Simulation summary

AlN, O-Li pair (O_{N}–Li_{Al}), charge 0, spin 1/2, about Cs symmetry, nucleus: N with 4 Al at 1.88 to 1.89 Å, 2.9 Å from the atom with the most spin; DD-PBE0 on HSE06 geometries; ¹⁴N isotropic hyperfine coupling constant 3.12 MHz; ¹⁴N dipolar HFCC A_dip (A∥ = A_iso + 2A_dip) 2.48 MHz; CQ(¹⁴N) 0.20 MHz; integrated spin magnetization in the atom's Voronoi volume 0.043 electrons